Computed values

crystal  space group  system  functional  relative change in shear-plane spacing at 1.4% shear strain [%]  relative change in shear-plane spacing at 3.5% shear strain [%]  relative change in shear-plane spacing at 7% shear strain [%]  relative change in shear-plane spacing at 10.5% shear strain [%]  relative change in shear-plane spacing at 14% shear strain [%]  relative change in shear-plane spacing at 17.5% shear strain [%]
hexagonal cadmium selenide (CdSe)  P6₃mc  hexagonal wurtzite, shear plane (10-10), shear direction [-12-10], cell otherwise free to deform  r2SCAN meta-GGA  0.0  0.1  0.4  0.8  1.4  1.9